Q: What does HSE06 give for a Sc dopant on a Si site (ScSi) in beta-carborundum (3C polytype, charge 0, spin 1/2, about C3v symmetry, nucleus: Si with 4 C at 1.84 to 1.90 Å, 3.86 Å from the atom with the most spin, mean of 6 alike) (remark: the isotropic part lacks core polarization)?
A: The principal ²⁹Si hyperfine value (smallest in size) is 0.45 MHz, the principal ²⁹Si hyperfine value (middle in size) is 1.11 MHz and the principal ²⁹Si hyperfine value (largest in size) is 1.20 MHz.

Q: What does HSE06 give for the vacancy-La pair (VO–LaZr) in zircon-type ZrSiO4 (charge +2, spin 1/2, about C1 symmetry, nucleus: Si with 4 O at 1.61 to 1.65 Å, 2.89 Å from the atom with the most spin) (remark: the defect's images may have set the spin's place; the isotropic part lacks core polarization)?
A: The principal ²⁹Si hyperfine value (smallest in size) is 10.8 MHz, the principal ²⁹Si hyperfine value (middle in size) is 12.2 MHz and the principal ²⁹Si hyperfine value (largest in size) is 12.6 MHz.